Calculated properties

formula & symmetry & system & functional & remark & result \\
\hline
α-cristobalite SiO2(101) with 4.9 single silanols per nm² & - & reaction Zn-O-H* + InMe3 → Zn-O-InMe2* + CH4 (next cycle's ligand exchange; following O-H* + ZnMe2 → O-ZnMe* + CH4 and then O-ZnMe* + H2O → O-Zn(OH)* + CH4; the grafted Zn is bonded to one O and one OH of the surface), 1.63 nm² cell & HSE06-D3(BJ)//r²SCAN+rVV10 with a ωB97M-V cluster correction & r2SCAN+rVV10 missed its lab check on barriers; a lower path may exist & transition-state energy relative to the separated reactants 0.06 eV \\
B1 MgO & - & nitrogen–vacancy complex (N_O–V_O), charge +2, spin 1/2, about C2 symmetry, nucleus: O with 6 Mg at 2.09 to 2.12 Å, 3.03 Å from the atom with the most spin, mean of 2 alike & r²SCAN on HSE06 geometries & - & nuclear quadrupole coupling constant of ¹⁷O -0.23 MHz; Voronoi spin population of the atom 0.016 electrons \\
ZnSnO3 in the amorphous state & - & reaction Zn-O + NH3 → Zn-NH2 + H-O of one molecule with one Zn-O bond, at one 1.91 Å bond picked as typical, with the attacked Zn bonded to 4 O, and the leaving O to 2 Zn and 1 Sn at angles of 103° and 117° to the bond & PBE0-D3(BJ) on r²SCAN+rVV10 geometries & barely checked against measurements; a learned potential made the glass; other bonds change too; probably about 0.2 eV too low, to judge by coupled cluster on molecules; the search is unsure in glasses with a metal; next to no barrier is left with zero-point energy & E_TS − E(lowest state of the molecule beside the bond) 0.09 eV \\
the reaction SiCH3* → CH3* + Si* on Si-terminated NiSi2(111) precovered with 5.2 CH3 per nm² & - & 1.15 nm² cell & harmonic transition-state theory on optB88-vdW//rev-vdW-DF2 & the same calculation in rev-vdW-DF2 missed its lab check on clean surfaces' barriers & log₁₀ of the forward rate constant k_f (s⁻¹) at 200 °C 1.9; log₁₀ of the forward rate constant k_f (s⁻¹) at 300 °C 3.8; log₁₀ of the forward rate constant k_f (s⁻¹) at 400 °C 5.2; log10 k_b (s⁻¹ per site, unit coverages) at 300 °C 1.8 \\
CH on the Al/Ni-terminated (110) surface of NiAl at an initial Al(CH3) coverage of 5.3 nm⁻² & - & 0.94 nm² cell & rev-vdW-DF2 & - & net charge of the adsorbed species by Bader analysis -1.45 e; adsorption-induced work function change -0.04 eV; upper end of the adsorbate's harmonic vibrational spectrum 2929 cm⁻¹ \\
HfZrO4 & Pc & La on Zr's site next to W on Hf's site, polar orthorhombic phase, Hf and Zr in alternate (001) planes, charge -2, spin 3/2, about C1 symmetry, nucleus: O with 1 Hf at 2.05 Å, 1 W at 2.11 Å, 1 Zr at 2.18 Å and 1 La at 2.83 Å, 2.11 Å from the atom with the most spin & r²SCAN on HSE06 geometries & the sign means little, as η is near 1 & nuclear quadrupole coupling constant of ¹⁷O -1.92 MHz \\
pristine Cu(110) & - & surface Cu atom (bonded to 7 Cu, and to N of the adsorbate; 0.1 Å above the adsorbate-free surface's top heavy atom; one of 3 alike) beside the adsorbed product of the step N2H4 → NHNH2* + H* (N2H4 dissociates at a bond to H), coverage 0.93 per nm² & r²SCAN+rVV10 & the product may have lower forms & minimum Cu–Cu bond length 2.46 Å; maximum Cu–Cu bond length 2.60 Å; substrate–adsorbate bond distance d(Cu–N) 2.16 Å \\
bare Mo(110) surface & - & band of the B-Cl stretch of Cl bonded to B and two Mo (mixed with the Mo-B stretch of B bonded to two Cl and three Mo; B-Cl stretch of Cl bonded to B and Mo; one mode per cell) at the reacting site after the step BCl3 → BCl2* + Cl*, 1.1 nm² cell & PBEsol & the product may have lower forms & d_avg of the bonds involved in the stretching mode 1.911 Å \\